Computed values

Compound	Symmetry	Case	Theory	Remark	Result	observed
cubic RuSi	Pm-3m, No. 221	random distribution of Si on the Ru sublattice, Ru-site fraction 12%, overall site fraction 6.1/100	LDA on PBEsol geometries	many defects may have changed form on relaxing; not fully relaxed	N(E_F) 0.24 states/(eV atom)	-
B-Ta2O5	-	Li(Ta) defect	r²SCAN	the spin is unsure	N_unpaired (q = +2) 2; N_unpaired (q = +1) 1; N_unpaired (q = 0) 0.0; N_unpaired (q = -1) 1; N_unpaired (q = -2) 0.0; N_unpaired (q = -4) 0.0	-
orthorhombic NiSi	Pnma, No. 62	random distribution of Ni on the Si sublattice, 12.0 defects per 100 lattice sites, i.e. 24% of the Si sublattice, static lattice, directionally averaged	LDA + Kubo-Greenwood on PBEsol geometries	not checked against measurements; the lattice partly rebuilt itself on relaxing; a cell changed shape, which a film might not allow	residual electrical resistivity 82.4 micro-ohm cm; concentration-normalised residual resistivity of the defects 6.9 μΩ cm per % of sites	-
amorphous SiBCN network in which 8% of the atoms are hydrogen (simulation cell Si28B24N54C8H10)	-	one CH4 molecule, static, min.-energy site, 1 cell, d(center–nearest atom) = 2.84 Å in pristine glass, min. contact d(H···H) = 2.43 Å	r²SCAN+rVV10	the glass is a bond-switching model; for the intact gas, which may also react with the glass	7th highest harmonic eigenfrequency of the guest with the glass immobilised 1320 cm⁻¹; 8th highest harmonic eigenfrequency of the guest with the glass immobilised 1310 cm⁻¹; 9th highest harmonic eigenfrequency of the guest with the glass immobilised 1300 cm⁻¹; 10th highest harmonic eigenfrequency of the guest with the glass immobilised 180 cm⁻¹; 11th highest harmonic eigenfrequency of the guest with the glass immobilised 140 cm⁻¹; 12th highest harmonic eigenfrequency of the guest with the glass immobilised 110 cm⁻¹	-
bare Mo(110) surface	-	methanesulfonic acid adsorbed, in-plane cell area 1.12 nm²	r²SCAN+rVV10	a lower, reacted state exists	Δμ per cell on adsorption (positive for positive end outward) 0.88 e Å; ΔΦ_ads -1.44 eV; zero-point energy (ZPE) contribution to the adsorption energy -0.05 eV; entropy change on adsorption (harmonic approximation, 250 °C, 1 bar) -175 J/(mol K)	-
ZB InAs	-	Sn(As) defect	r²SCAN+rVV10 with HSE06 band edges + a polaron self-interaction correction	spin-orbit coupling matters here, and is left out; may be too deep; a charge may not be stable; this method missed its lab check	acceptor level (0/-1) above E_v 0.40 eV; acceptor level (0/-1) below E_c 0.03 eV	InAs (F-43m): defect level above the valence band 0.01 eV (for Sn, acceptor); InAs (zincblende, F-43m): defect level above the valence band 0.01 eV (for Sn, shallow acceptor)
gas-phase reaction ZrCl3(NHMe) → ZrHCl3 + HN=CH2	-	-	transition-state theory on ωB97M(2)//PBE0-D3(BJ)	not checked against measurements; the saddle lies below the separated products	lg(k∞/s⁻¹) at T = 200 °C -8.7; lg(k∞/s⁻¹) at T = 300 °C -4.3; lg(k∞/s⁻¹) at T = 400 °C -1.7	-
splitting of chemisorbed SiCl2I into adsorbed SiCl2 and an iodine adatom on Si-terminated NiSi2(111)	-	-	r²SCAN+rVV10//rev-vdW-DF2	not checked against measurements	Δ_rE for separately adsorbed species 0.03 eV	-
hydroxylated monoclinic ZrO2 (-111) surface with a bridging OH density of 4.5 nm⁻²	-	MoO2Cl2 adsorbed on a full inhibitor layer of butanethiol (bound by BuSH + OH* → C4H9S* + H2O; 3.0 per nm²), less one molecule per cell,, 1.33 nm² supercell, gas pressure 10 Pa	transition-state theory on optB88-vdW//r²SCAN+rVV10	not checked against measurements; with estimated vibrations	log10(equilibrium coverage) of the molecularly adsorbed species at 400 °C, as a fraction of sites and with reactions neglected 0.0	-
gaseous PbOCl2	-	name: dichlorooxolead	r²SCAN-D4//ωB97X-D3(BJ)	not checked against measurements; not a one-electron transition, so may not be a spectrum's first strong band	vertical detachment energy of the anion 4.43 eV	-
tetragonal (P42/nmc) Hf0.5Zr0.5O2 with Sr on 3.12% of the cation sites and compensating vacancies on 1.56% of the O sites	-	clamped to the polar phase's (111) plane at +1% biaxial strain, in its own lowest orientation, one quasi-random Zr16Hf15SrO63 cell	r²SCAN	not checked against measurements; the tetragonal cell is distorted, and is tetragonal only on average	one third of the trace of the optical dielectric tensor 4.84	-
amorphous Si3N4 with surface densities of 4.3 NH2 and 4.3 NH per nm²	-	(cyclopentadienyl)tris(dimethylamido)hafnium adsorbed on a full inhibitor layer of pivalic acid (bound by tBuCOOH + NH2* → C5H9O2* + NH3; 3.4 per nm²), less one molecule per cell,, in-plane cell area 1.16 nm²	transition-state theory on r²SCAN+rVV10	not checked against measurements; one patch of a glass that a learned potential made; the slab has a lower form; with estimated vibrations	Arrhenius E_des for intact molecular desorption at 250 °C 0.71 eV; log10 A (s⁻¹), molecular desorption, 250 °C 19.1; log10 k_des (k_des in s⁻¹) for desorption of the intact molecule at 150 °C 10.7; log10 k_des (k_des in s⁻¹) for desorption of the intact molecule at 250 °C 12.3	-
reaction Rh(chd)* + O* → Rh* + cyclo[CH(O)CH2CH2CHCHCH]* on Rh(111)	-	chd: 1,3-cyclohexadiene	harmonic transition-state theory on r²SCAN+rVV10//rev-vdW-DF2	the same calculation in rev-vdW-DF2 missed its lab check on barriers; the saddle is only one stage's, and another may be higher; DFT didn't follow the whole path; the slab's lower magnetic state isn't used	log10 of the forward reaction rate per site in s⁻¹ at unit coverages and 200 °C -6.3; log10 of the forward reaction rate per site in s⁻¹ at unit coverages and 300 °C -3.2; log10 of the forward reaction rate per site in s⁻¹ at unit coverages and 400 °C -1.0; log10 of the site-normalized backward rate constant in s⁻¹ at unit coverages, 300 °C 3.0	-
TiN(100) (clean surface)	-	reaction MoOCl4 → MoOCl3* + Cl* at a full inhibitor layer of butanal (bound by butanal → C4H7O* + ½ H2; 5.6 per nm²), less one molecule per cell,, 1.78 nm² supercell, gas pressure 10 Pa	transition-state theory on optB88-vdW//r²SCAN+rVV10	not checked against measurements; from a constrained structure, not a true saddle; with estimated vibrations	log10 of the reaction probability per surface collision at 400 °C 0.0	-
gas-phase dissociative electron attachment e⁻ + Cu(hfac) → Cu⁻ + hfac	-	hfac: hexafluoroacetylacetonato	B2GP-PLYP-D3(BJ)//ωB97X-D3(BJ)	not checked against measurements	E_th (thermochemical, 0 K) 2.88 eV	-
atomic Br adsorbed on Si-terminated hexagonal MoSi2(10-11)	-	-	r²SCAN+rVV10//rev-vdW-DF2	the same calculation in rev-vdW-DF2 missed its lab check on binding energies; the surface itself rearranges	adsorption Gibbs free energy ΔG_ads(T, p) at T = 200 °C and p = 10 Pa, harmonic approximation -2.27 eV; adsorption Gibbs free energy ΔG_ads(T, p) at T = 300 °C and p = 10 Pa, harmonic approximation -2.06 eV; adsorption Gibbs free energy ΔG_ads(T, p) at T = 400 °C and p = 10 Pa, harmonic approximation -1.85 eV	-
melt-quenched amorphous InGaZnO4 (quench rate 270 K/ps)	-	O atom (bonded to 3 In and 1 Ga; 3.26 Å from the defect) at interstitial H (charge -1; as a hydroxyl; nearest metals Ga at 2.5 Å, Zn at 2.6 Å, Zn at 2.7 Å, In at 2.7 Å and Zn at 2.8 Å)	HSE06 on r²SCAN geometries	such values missed their lab check; a learned potential made the glass; it may ionize in a larger cell; metals trap two of the electrons, and in HSE06 such forms are almost never as stable as charge +1; includes a lasting rearrangement of the glass	oxygen-17 quadrupolar coupling C_Q 3.24 MHz	-
V_O with added F near the a-HfO2/a-InGaZnO4 interface	-	d_int = 1.9 Å (in a-HfO2, from interface #1)	r²SCAN	one site in one model; shallow levels aren't counted	q for E_VBM ≤ E_F ≤ E_CBM in a-InGaZnO4 1 e	-
diamond cubic Si	Fd-3m	interstitial Rh, in its lowest form at each charge	HSE06	-	relaxation volume in charge state +1 with the Fermi level at the valence band maximum 5.0 Å³; relaxation volume of the defect with charge +1, electron chemical potential at the CBM 2.2 Å³; ∂E^f/∂ε_biax, (001) plane, tensile ε > 0, q = +1, E_F = VBM -39 meV/%; slope of defect formation energy vs. tensile strain, uniaxial stress along [110], charge +1, Fermi level at the valence band edge -18 meV/%	-
a-InZnO (In:Zn = 1:1)	-	O atom (bonded to 2 In and 2 Zn; 3.79 Å from the defect) at interstitial H (charge -1; as H on metal; nearest metals Zn at 1.7 Å, Zn at 1.8 Å, In at 2.8 Å, Zn at 2.9 Å and Zn at 3.1 Å)	r²SCAN	not checked against measurements; a learned potential made the glass; usually not the lowest form at this charge; without the cell's charged background, about 0.2 eV higher per unit of positive charge; with the core hole its sign may differ	initial-state contribution to the O 1s binding energy shift from the average over O atoms in the defect-free film -0.06 eV; initial-state O 1s core-level binding energy shift relative to the same atom in the defect-free structure -0.01 eV	-
the aqueous cleavage of the Sc-N bond of Sc(OH)2(H2O)-NHSc(OH)2(H2O) (a cluster model of ScN) by HF	-	3 further explicit waters, etchant at 1 mol/L, a path on which the metal first binds the new group	PBE0-D3(BJ)/SMD//B3LYP-D4	this method missed its lab check; includes the metal's uptake of water; the metal may hold too few waters; forms with a further bridge, which can be much lower, were left out	Gibbs free energy of the reactant complex relative to the separated reactants at 25 °C -75.6 kJ/mol; Gibbs free energy of the first transition state (Sc-F bond formation) relative to the separated reactants at 25 °C -37.1 kJ/mol; free energy at 25 °C of the intermediate with the bond unbroken and a new non-aqua ligand on the metal centre, relative to the isolated reactants -96.2 kJ/mol; ΔG_TS2 (Sc-N breaking + H transfer, T = 25 °C, relative to the free reactants) -43.6 kJ/mol; G(product complex) − G(separated reactants) at 25 °C -135.7 kJ/mol	-
an isolated pair of neutral Si and Cr atoms	-	lowest electronic state found, head-on collision, by centre-of-mass energy	scalar-relativistic PBE0	not checked against measurements	apsis of the collision at 1000 eV 0.4429 Å; apsis of the collision at 3000 eV 0.2914 Å	-
freestanding (111)-oriented film of cubic HfO2 (P-43m, 8 cation layers thick)	-	both faces clean, not allowed to lower its symmetry	r²SCAN+rVV10	not checked against measurements; keeps its phase only while its symmetry is held; the k-mesh can miss a band edge	ionisation energy I measured to the upper of the slab's two vacuum levels 7.07 eV; ionisation energy I measured to the lower of the slab's two vacuum levels 7.03 eV; electron affinity (EA) at the higher-vacuum-level face 2.73 eV; electron affinity (E_vac − E_C), lower-E_vac surface 2.69 eV; calculated energy gap (counting any surface states) 4.34 eV	-
free pair of neutral chromium and krypton atoms	-	state: lowest found, ratio: interaction energy / unscreened nuclear repulsion energy	scalar-relativistic r²SCAN	not checked against measurements	interatomic screening function at 0.6 Å separation 0.0398; interatomic screening function at 0.7 Å separation 0.0281; interatomic screening function at 0.8 Å separation 0.0199; interatomic screening function at 0.9 Å separation 0.0139; interatomic screening function at 1 Å separation 0.00994; interatomic screening function at 1.1 Å separation 0.00722	-